First-principles data

* Y2Mo3O12 (C2/c): r2SCAN electrons per atom (filled shells, Y 4d) 1.1, band centre from the valence band top (filled shells, Y 4d) -2.91 eV, electrons per atom (filled shells, Mo 4d) 3.4, band centre from the valence band top (filled shells, Mo 4d) -3.86 eV, electrons per atom (filled shells, O 2p) 4.8, band centre from the valence band top (filled shells, O 2p) -2.08 eV